Computed values

## BaZrAl4Ge4 (P2/m, No. 10)
r²SCAN results
remark: doubtful: the k-mesh, or the interpolation on it, may be too coarse
D(E) averaged from about 0.4 eV below to about 0.4 eV above E_F: 0.357 states/eV per atom